Au₈Zn₂Sn(100) surface in C2/m, 14.1 Å film by vdW-DF-cx => E_vac − EF 4.97 eV
Hf2ZrNiPd3As4 in Cm by r2SCAN+rVV10 => harmonic mean of the directional hole effective masses 0.354 m₀, formation energy referenced to the I4̄2m phases of Hf₂ZrNi₄As₄ and Hf₂ZrPd₄As₄ 1.642 meV/atom